{"formula": "LuScW₂N₆", "sg": "No. 7", "xc": "r2SCAN", "energy of formation [eV per atom]": -1.1}
{"formula": "Pd₂O₃F₂", "sg": "No. 12", "xc": "r2SCAN", "energy of formation [eV per atom]": -0.8}
{"formula": "K₂TlSb₂", "sg": "No. 62", "xc": "r2SCAN+rVV10", "energy of formation [eV per atom]": -0.4}
{"formula": "WTc", "sg": "No. 221", "xc": "r2SCAN", "energy of formation [eV per atom]": 0.1}
{"formula": "OsB₂", "sg": "No. 194", "xc": "PBEsol", "energy of formation [eV per atom]": -0.2}
{"formula": "ordered Rb₀.₅K₀.₅Sn₂", "sg": "No. 216", "xc": "r2SCAN", "energy of formation [eV per atom]": -0.2}
{"formula": "Ba2SrWO6", "sg": "Fm-3m", "xc": "r2SCAN", "energy of formation [eV per atom]": -3.0}
{"formula": "NH₂F₇", "sg": "No. 35", "xc": "r2SCAN+rVV10", "energy of formation [eV per atom]": -1.0}
{"formula": "Re₂AlSi", "sg": "No. 4", "xc": "r2SCAN", "energy of formation [eV per atom]": -0.2}
{"formula": "Li₂PdCu", "sg": "No. 71", "xc": "r2SCAN", "energy of formation [eV per atom]": -0.2}
{"formula": "TlC2N3", "sg": "Imm2", "xc": "r2SCAN+rVV10", "energy of formation [eV per atom]": 0.3}
{"formula": "RuPdAl2", "sg": "Fm-3m", "xc": "r2SCAN", "energy of formation [eV per atom]": -0.8}
{"formula": "Ag₂Te", "sg": "No. 15", "case": "treated as non-magnetic", "experimental value": "Ag2Te (orthorhombic): formation enthalpy -36 kJ/mol (298 K)", "xc": "HSE06", "energy of formation [eV per atom]": -0.1}
{"formula": "cubic CsPbF₃", "xc": "rev-vdW-DF2", "energy of formation [eV per atom]": -2.6}
{"formula": "PtPb₄", "sg": "No. 124", "xc": "r2SCAN+rVV10", "energy of formation [eV per atom]": -0.1}
{"formula": "Y₂ZrH₈", "sg": "No. 166", "xc": "r2SCAN", "energy of formation [eV per atom]": -0.7}
{"formula": "HfBeB", "sg": "No. 187", "xc": "PBE", "energy of formation [eV per atom]": -0.6}
{"formula": "Li₄AgH₃", "sg": "No. 166", "xc": "vdW-DF3-opt2", "energy of formation [eV per atom]": -0.4}
{"formula": "Li₄TaB₄", "sg": "No. 164", "xc": "r2SCAN", "energy of formation [eV per atom]": -0.4}
{"formula": "2H-MoSeS", "xc": "r2SCAN+rVV10", "energy of formation [eV per atom]": -0.9}
{"formula": "RaPdHg", "sg": "No. 194", "xc": "PBE", "energy of formation [eV per atom]": -0.5}
{"formula": "Y4ScGe3", "sg": "P-31m", "xc": "PBE", "energy of formation [eV per atom]": -0.8}
{"formula": "Ba₂PI", "sg": "No. 164", "xc": "r2SCAN+rVV10", "energy of formation [eV per atom]": -1.7}
{"formula": "KSbCl₆", "sg": "No. 166", "xc": "r2SCAN+rVV10", "energy of formation [eV per atom]": -1.3}